{"compound": "InSe", "space_group": "P63mc", "system": "temperature: 600, bands: hse06, carriers: electrons, doping: 19", "method": "AMSET without the carriers' screening of phonons (r2SCAN's bands fitted to HSE06's, with spin-orbit coupling)", "n-type Seebeck coefficient S (10¹⁹ cm⁻³, 600 K, AMSET) [uV/K]": -148, "maximum n-type power factor at 600 K (AMSET) [μW/(cm K²)]": 5.3, "peak n-type thermoelectric power factor S²σ at 600 K along the most favorable axis, from AMSET [μW/(cm K²)]": 5.7, "n-type power factor anisotropy at 600 K (AMSET, best-axis peak over worst-axis value at the same doping)": 1.1, "maximum n-type thermoelectric figure of merit at 600 K for an assumed κL": 0.27}
{"compound": "cubic InTi3C4", "space_group": "Pm-3m", "method": "r²SCAN", "heat of formation [eV/atom]": -0.16}